DFT results

r2SCAN+rVV10 gives the (213̄0)-plane 180° domain wall of wz-AlN (IDB*-type boundary kinked every 2½ cells, advancing by displacement of its kinks) a mean bond length of Al (inside a domain) of 1.889 Å, a mean bond length of Al (at the wall) of 1.883 Å and a mean bond length of Al (at the moving wall's transition state) of 1.879 Å.
r2SCAN+rVV10 predicts that anatase TiO2 with 2 Al for Ti and 1 O vacancy in 8 formula units (lowest arrangement found, (101) film at +2% biaxial strain, space group P-1) (remark: not checked against measurements; for one orientation of the dopants) has a mean bond length of Al of 1.823 Å, a shortest bond of Al of 1.776 Å, an effective coordination number of Al of 4.7, a largest displacement of Al from its ideal site of 0.31 Å, a mean bond length of Ti of 1.935 Å and a shortest bond of Ti of 1.787 Å.